First-principles data

Within r²SCAN+rVV10, the reaction Hf-O + HCl → Hf-Cl + H-O of one molecule with one Hf-O bond in amorphous HfO₂ network (for one 2.1 Å Hf–O linkage taken as typical, its attacked Hf starting with 7 bonds to O and its outgoing O with 3 to Hf at 110° and 118° to the linkage, once the molecule has reacted) (remark: a learned potential made the glass; other bonds change too; the molecule falls apart with no barrier; the attacked bond doesn't fully break) is found to have a q_Bader(attacked Hf) of 2.63 e, a net Bader charge on the departing O of -1.35 e, a partial charge (Bader) on the molecule's Cl of -0.69 e and a partial charge (Bader) on the transferred H of 0.64 e.